Simulation summary

| Formula | Symmetry | System | Theory | Remark | Result |
|---|---|---|---|---|---|
| TaCo | Pm-3m | - | GGA-PBEsol | not the ground state | D(E) averaged from about 0.2 eV below to about 0.2 eV above E_F 1.231 states/eV per atom; mean magnitude of the group velocity on the Fermi surface 2.527 10⁵ m/s; spin polarization near E_F -8.19 %; G_VRH 23.11 GPa; Young's modulus E in the Hill approximation 66.29 GPa; elastic tensor component C11 171.1 GPa |
| GaMnIr₂ | P4/mmm | - | r²SCAN | - | D(E) averaged from about 0.2 eV below to about 0.2 eV above E_F 0.496 states/eV per atom; mean magnitude of the group velocity on the Fermi surface 3.369 10⁵ m/s; spin polarization near E_F 77.10 %; G_VRH 89.42 GPa; Young's modulus E in the Hill approximation 238.6 GPa; elastic tensor component C11 388.0 GPa |
| C₄H₆As₁₀ | P2₁/c | under an applied pressure of 0.5 GPa | r2SCAN+D3(BJ) | - | largest As–ligand distance in the first coordination shell 1.929 Å; volume change -4.292 % |
| BaRhIrSn2 | I-4m2 | +1.2% biaxial strain in the (100) plane | GGA-PBEsol | - | calculated band-gap energy 0.00 eV |